| Compound | Symmetry | Case | Functional | Calculated VBM–CBM gap [eV] | lab value |
|---|---|---|---|---|---|
| AlBN2 | R3m | - | PBE0@PBE | 5.10 | - |
| TlHClF | Ima2 | - | HSE | 3.75 | - |
| SnSi3O8 | C2/m | +1% biaxial strain in the (100) plane, other dimensions held | GLLB-SC | 5.76 | - |
| In2Si2O7 | C2/m | +2.25% biaxial strain in the (100) plane, other dimensions held | PBE+D3(BJ) | 2.19 | - |
| Ta4CN | P-3 | - | GGA-PBEsol | 0.00 | - |
| fluorite-type silicon(IV) oxide | Fm-3m | - | B3LYP | 3.91 | SiO2 (phase not stated): band gap = 9.0 eV (300 K) |
| RbInTi2O6 | I-42m | at 4 GPa | WC | 1.68 | - |
| antifluorite dipotassium selenide | Fm-3m | - | r²SCAN | 2.55 | - |